Simulation summary

Crystal & System & Method & Remark & IR band intensity per simulation cell (electric field along the surface normal) [km/mol] \\
\hline
(101)-oriented alpha-cristobalite SiO$_2$ with 4.9 Q3 Si-OH surface sites per nm² & band of the Hf-N stretch of NH bonded to Hf and N (mixed with the skeletal bend at NH bonded to Hf and N; one mode per cell) at the reacting site after the step O-HfCl3* + N2H4 → O-HfCl2(NHNH2)* + HCl (earlier: HfCl4 binds at O-H and loses Cl as HCl), lateral cell size 1.6 nm² & PBEsol & not checked against measurements; another conformer than in r2SCAN+rVV10; the product may have lower forms & 2.2 \\